As measured, GaSe (phase not stated) has an electron affinity of 3.35 eV. We ran PBE+D3(BJ) on a free-standing 2D crystal of δ-gallium monoselenide (3 layers) and found that its EA is 4.04 eV.
When a trigonal ordered Ga₀.₅Al₀.₅N(112̄0) slab (P3m1) (4.7 Å film) is calculated with PBE+D4, the EA is 3.79 eV.
We ran DFT-PBEsol on a sheet of Al3BN4 and found that its EA is 2.44 eV.
We ran HSE06@PBE on the (100) surface of ZnSnO3 (C2/m) (12.6 Å film) and found that its EA is 5.35 eV.